First-principles data

| crystal | space group | functional | low-frequency dielectric constant used as input to AMSET | effective polar optical phonon energy ħω_po [meV] |
|---|---|---|---|---|
| copper magnesium tin sulfide | I-42m | phonons at Γ and the response to a field (r²SCAN) | 10.0 | 37 |